Calculations on an O vacancy with added S near the interface of amorphous SiO2 on amorphous InGaZnO4 (model 2) (0.4 Å into the amorphous SiO2 from interface 1) with hybrid DFT (HSE06) (remark: one site in one model; this method missed its lab check) yield a Fermi contact coupling of 33S at the atom carrying the most spin, charge state +1 of 18.4 MHz. Calculations on V_O with added S near the a-Al<sub>2</sub>O<sub>3</sub>/a-InGaZnO<sub>4</sub> interface (0.2 Å into the amorphous InGaZnO4 from interface 1) with hybrid DFT (HSE06) (remark: one site in one model; this method missed its lab check) yield a Fermi contact coupling of 33S at the atom carrying the most spin, charge state +1 of 163.0 MHz.